First-principles data

Compound; Case; Functional; Remark; Energy of solution per solute atom at the most favorable site with respect to gas-phase H2 [eV]
an extra H atom in amorphous W64B20N16; in one cell, at the most stable site, with nearby atoms W 1.87, W 1.95, W 1.95 Å away, without zero-point energy; RPBE on rescaled r2SCAN geometries; "not checked against measurements; a learned potential made the glass"; 0.04
an extra H atom in amorphous Ti42C17N41; in one cell, at the most stable site, with nearby atoms C 1.10, C 2.15, Ti 2.34 Å away, without zero-point energy; PBEsol on rescaled r2SCAN geometries; "not checked against measurements; a learned potential made the glass"; -0.76